{"formula": "Sr4SnP", "sg": "P4/mmm, no. 123", "xc": "HSE06 hybrid DFT", "computed VBM–CBM gap [eV]": 0.00}
{"formula": "Hf2Ti2Se5Te3", "sg": "Pm, no. 6", "case": "two-dimensional crystal, number of layers: 3", "xc": "r2SCAN+D3(BJ)", "cleavage energy E_cl [J/m2]": 0.37}
{"formula": "WMoSeTe3", "case": "Vac_{Te} (q = 0) (site 1 of 3) in a sheet, 36-atom simulation cell", "xc": "HISS", "remark": "doubtful", "valence band maximum below the vacuum level [eV]": 5.56}
{"formula": "Ca2ScOsO6", "sg": "P21/c", "case": "Y substituting for Sc, 1 in 4", "xc": "HSE06 hybrid DFT", "remark": "not the ground state", "computed widest gap in the density of states around E_F [eV]": 1.799, "computed electronic gap between occupied and empty levels [eV]": 1.799, "net μ_spin per cell [μB]": 12, "max. atomic spin moment m_s [μB]": 1.672}
{"formula": "In2Au2Sn(0001) surface", "sg": "P-3m1, no. 164", "case": "12.8 Å thick layer", "xc": "r2SCAN meta-GGA", "surface energy γ [J/m2]": 0.37}
{"formula": "RuAl2", "sg": "Fddd, no. 70", "case": "Ga_{Al}, on 1 of 32 sublattice sites", "xc": "HSE06 hybrid DFT", "energy of substitution [eV]": 0.44}
{"formula": "ScAgF4(010) surface", "sg": "P2_1/c, no. 14", "case": "12.9 Å thick layer", "xc": "r2SCAN+D3(BJ)", "remark": "doubtful: it includes the strain energy of another functional's geometry", "surface energy γ [J/m2]": 0.81}
{"formula": "LaTiAlGe2(100) surface", "sg": "I-4m2, no. 119", "case": "6.1 Å thick layer", "xc": "r2SCAN+SOC", "remark": "doubtful: it includes the strain energy of another functional's geometry", "surface energy γ [J/m2]": 1.46}
{"formula": "Nb5Cu(110) surface", "sg": "P4/mmm, no. 123", "case": "7.0 Å thick layer", "xc": "r2SCAN+SOC", "remark": "doubtful: it includes the strain energy of another functional's geometry", "surface energy γ [J/m2]": 2.30}
{"formula": "Sn4GeTe5(100) surface", "sg": "I4, no. 79", "case": "4.9 Å thick layer", "xc": "r2SCAN meta-GGA", "computed VBM–CBM gap [eV]": 0.57}
{"formula": "Ir3Si", "sg": "I4/mcm, no. 140", "xc": "HSE12s", "N(E) within ~0.4 eV of E_F [states/eV per atom]": 0.378}
{"formula": "Cs5AuO2Se", "sg": "P4/mmm, no. 123", "case": "Vac_{Se} (q = 0), 36-atom cell, μ_i = μ_i(pure element)", "xc": "r2SCAN meta-GGA", "formation energy E_f [eV]": 4.18}